Q: What does DFT-r2SCAN give for interstitial H in non-crystalline Ga-Zn oxide of metal ratio Ga:Zn = 2:1 (charge state q = -1, hydroxyl with r(O–Ga) = 1.99, 2.01 Å and r(H···O) = 2.19 Å to the next O) (remark: a learned potential made the glass; this method's wavenumbers just missed their lab check)?
A: The harmonic wavenumber of the O–H stretching mode is 3719 cm⁻¹, the interatomic distance of the O–H bond is 0.966 Å and the net Bader charge of H is 0.57 e.